DFT results

[optB88-vdW//r²SCAN+rVV10] bare TiN(100) surface, reaction Ru(tmm)(CO)3 → Ru(tmm)(CO)2* + CO* (Ru(tmm)(CO)3 = tricarbonyl(trimethylenemethane)ruthenium) at a full inhibitor layer of p-toluidine (bound by toluidine → C7H8N* + ½ H2; 5.6 per nm²), less one molecule per cell,, cell footprint 1.78 nm² (remark: not checked against measurements; from a constrained structure, not a true saddle): ETS − E(separated reactants) = 4.40 eV, inhibitor-induced shift in transition-state energy (inhibited minus uninhibited surface, each at its best site) = 4.97 eV
[r²SCAN+rVV10] bare Cu(111) slab, reaction [C4H7O2]* + HfCl4 → Cl* + [C4H7O2]HfCl3* at a full inhibitor layer of butanoic acid (bound by nPrCOOH → C4H7O2* + ½ H2; 6.1 per nm²), cell footprint 1.48 nm² (remark: not checked against measurements; the top may be a constrained point on the way into the layer): ETS − E(separated reactants) = 1.04 eV
[r²SCAN+rVV10] W(110), with half a layer of O in threefold hollows (2×1), reaction [C6H6N]* + Ru(EtCp)2 → EtCp* + [C6H6N]Ru(EtCp) (Ru(EtCp)2 = bis(ethylcyclopentadienyl)ruthenium) at a full inhibitor layer of aniline (bound by aniline → C6H6N* + ½ H2; 3.5 per nm²), less one molecule per cell,, 1.70 nm² cell (remark: not checked against measurements; a lower path may exist; an inhibitor lifts off the surface, over an unknown barrier; from a constrained structure, not a true saddle): ETS − E(separated reactants) = 2.50 eV, activation energy from the adsorbed state = 3.70 eV
[rev-vdW-DF2//r²SCAN+rVV10] amorphous HfO2 slab terminated by 6.7 F per nm², reaction Ru(EtCp)2 → Ru(EtCp)* + EtCp* (Ru(EtCp)2 = bis(ethylcyclopentadienyl)ruthenium) at a full inhibitor layer of aniline (bound by aniline → aniline*; 3.3 per nm²), cell footprint 1.19 nm² (remark: not checked against measurements; from a constrained structure, not a true saddle; one patch of a glass that a learned potential made; the slab has a lower form): ETS − E(separated reactants) = 3.88 eV, activation energy from the adsorbed state = 4.63 eV
[HSE06-D3(BJ)//r²SCAN+rVV10] amorphous SiO2 with 4.1 OH per 100 Å² of surface, reaction O-H* + MoO2Cl2 → O-MoO2Cl* + HCl at a full inhibitor layer of phenol (bound by phenol + OH* → C6H5O* + H2O; 4.1 per nm²), less one molecule per cell,, cell footprint 1.45 nm² (remark: not checked against measurements; one patch of a glass that a learned potential made; the slab has a lower form): ETS − E(separated reactants) = 0.99 eV, activation energy from the adsorbed state = 1.66 eV, ΔEr for forming the adsorbed products from the non-interacting reactants = 0.82 eV, E(separated products) − E(separated reactants) = 0.30 eV
[optB88-vdW//r²SCAN+rVV10] bare Ru(0001) slab, reaction CoCp2 → C10H9Co* + H* (by C-H scission; CoCp2 = bis(cyclopentadienyl)cobalt) at a full inhibitor layer of acetylacetone (enol) (bound by Hacac → C5H7O2* + ½ H2; 2.5 per nm²), less one molecule per cell,, cell footprint 1.57 nm² (remark: not checked against measurements): ETS − E(separated reactants) = -0.95 eV, activation energy from the adsorbed state = 0.31 eV, inhibitor-induced shift in transition-state energy (inhibited minus uninhibited surface, each at its best site) = 0.33 eV, ΔEr for forming the adsorbed products from the non-interacting reactants = -1.33 eV